Computed values

With CHGNet 0.3.0 (machine-learned potential), we obtain for TaV2MoO6 (R3, No. 146) (remark: doubtful: it relaxed to a cell whose proportions differ from the given one's by over 8%) a bulk modulus of 102 GPa.
With PET-OMat-S (machine-learned potential), we obtain for CoPt2NiSi4 (Pm, No. 6) a bulk modulus of 177 GPa.
Calculations on Al2Ru (Fm-3m) with MACE-MPA-0 (machine-learned potential) yield a bulk modulus of 124 GPa.
Calculations on YScIn2N4 (Pmm2) with PET-OMat-S (machine-learned potential) yield a bulk modulus of 158 GPa.
Calculations on Ir2NiCu3 (P-3m1, No. 164) with MACE-MPA-0 (machine-learned potential) yield a bulk modulus of 203 GPa.
Calculations on Sn2InAl3O8 (Cm) with SevenNet-0 (machine-learned potential) yield a bulk modulus of 65 GPa.
With SevenNet-0 (machine-learned potential), we obtain for Ba3TaHf2O9 (P4/mmm, No. 123) a bulk modulus of 161 GPa.
Calculations on YGaSn (P-62m) with PET-OMAD-S (machine-learned potential) yield a bulk modulus of 63 GPa.
Calculations on CsRbF2 (P4/mmm, No. 123) with PET-MAD-S 1.6 (machine-learned potential) yield a bulk modulus of 26 GPa.
Calculations on CsKTe (F-43m, No. 216) with PET-OMAD-S+D3(BJ) (machine-learned potential) yield a bulk modulus of 14 GPa.
Calculations on CoPtNi (P3m1) with MACE-MPA-0 (machine-learned potential) yield a bulk modulus of 216 GPa.
Calculations on Cd4Zn2SSe5 (P3m1) with MACE-MPA-0 (machine-learned potential) yield a bulk modulus of 46 GPa.